Computed values

orthorhombic Mo<sub>3</sub>Gd<sub>2</sub>O<sub>12</sub>, (001)-oriented surface by DFT-r2SCAN => surface energy per unit area 0.57 J/m^2
Cr<sub>3</sub>B<sub>2</sub> in No. 127 by DFT-r2SCAN => total magnetic moment per atom 0.07 μB per atom
RhPd<sub>3</sub>Ca<sub>4</sub>F<sub>16</sub> in No. 2 by DFT-HSE06 => theoretical energy band gap 2.60 eV
In<sub>5</sub>Ru<sub>2</sub>Mg<sub>3</sub> in No. 123 by DFT-r2SCAN (remark: the magnetic order is undecided) => total magnetic moment per atom 0.10 μB per atom
SrInRuO5 in C2/m by DFT-r2SCAN => highest magnetic moment on any atom 1.57 μ_B, spontaneous magnetization 0.00 T, energetic preference for ferromagnetism over the lowest-lying alternative ordering -17 meV per magnetic atom
TiBiSiO<sub>5</sub> in No. 19 by r2SCAN+U+rVV10 (remark: the magnetic order is undecided) => highest magnetic moment on any atom 0.67 μ_B, spontaneous magnetization 0.12 T, energetic preference for ferromagnetism over the lowest-lying alternative ordering 0.0 meV per magnetic atom
AlZnAu<sub>4</sub>Sc<sub>2</sub> in No. 123 by DFT-r2SCAN => bulk modulus B<sub>0</sub> 125 GPa
PdScTe3 in C2/m by r2SCAN+rVV10 => enthalpy of formation -0.70 eV/atom
Mn2NiCu in I4/mmm by DFT-r2SCAN => total magnetic moment per atom 0.00 μB per atom
TcOsSb4 in P2/m by DFT-r2SCAN => V/N 22.1 Å³ per atom
CrGa<sub>2</sub>Te<sub>4</sub> in No. 164 by r2SCAN+rVV10 (remark: the magnetic order is undecided) => highest magnetic moment on any atom 3.59 μ_B, spontaneous magnetization 0.21 T, magnitude of the spin polarisation of the Fermi-level density of states 61 %, energetic preference for ferromagnetism over the lowest-lying alternative ordering 2 meV per magnetic atom
NbAgBa<sub>2</sub>O<sub>6</sub> in No. 225 by DFT-HSE06 => enthalpy of formation -2.14 eV/atom
Ga<sub>2</sub>B in No. 2 by DFT-r2SCAN => V/N 15.5 Å³ per atom
CrCa<sub>2</sub>H<sub>6</sub> in No. 225, (110)-oriented surface by DFT-r2SCAN => vacuum work function 2.52 eV
Pt<sub>2</sub>Ir<sub>3</sub>P<sub>2</sub> in No. 129 by r2SCAN+rVV10 => total magnetic moment per atom 0.00 μB per atom
Mn3Zn in P4/nmm by DFT-r2SCAN => total magnetic moment per atom 0.00 μB per atom
Fe3Co in P4/mmm by DFT-r2SCAN => V/N 11.5 Å³ per atom
Mn<sub>2</sub>TcC in No. 62 by DFT-r2SCAN => total magnetic moment per atom 0.00 μB per atom
Cr<sub>2</sub>Y<sub>2</sub>C<sub>3</sub> in No. 12 by DFT-r2SCAN => shear modulus μ 91 GPa, E 222 GPa
Ta<sub>2</sub>NdRbO<sub>6</sub> in No. 14 by DFT-r2SCAN => enthalpy of formation -2.90 eV/atom
WFeSi in Pnma, no spin by DFT-r2SCAN => bulk modulus B<sub>0</sub> 291 GPa
YMo2Mn in P4/nmm by DFT-r2SCAN => density ρ 7.50 g/cc, decomposition energy (negative if stable) 213 meV atom⁻¹, cohesion energy 4.47 eV/atom, electronic density of states at the Fermi level N(E<sub>F</sub>) 0.99 per eV per atom
Zr<sub>4</sub>Y<sub>4</sub>O<sub>5</sub>N<sub>4</sub>I<sub>6</sub> in No. 119 by r2SCAN+rVV10 => enthalpy of formation -2.47 eV/atom
Nb2O3 in R-3 by DFT-r2SCAN => density ρ 5.69 g/cc, cohesion energy 6.86 eV/atom